Si, In-Si pair (In_{Si}–Si_{i}), charge +1, C3v symmetry | HSE06 at r²SCAN's lattice | Si–In bond length at the defect (64-site supercell, single k-point) 2.495 Å